Calculated properties

Formula & Symmetry & Theory & Remark & Energy of mixing from Ge5Si3 and Sn5Si3 in the Cm structure [meV/atom] \\
\hline
ordered Sn0.5Ge0.125Si0.375 & Cm, monoclinic & optB88-vdW & doubtful: it includes the strain energy of another functional's geometry & 8.190 \\
ordered Sn0.25Ge0.375Si0.375 & Cm, monoclinic & SG4 & - & 13.24 \\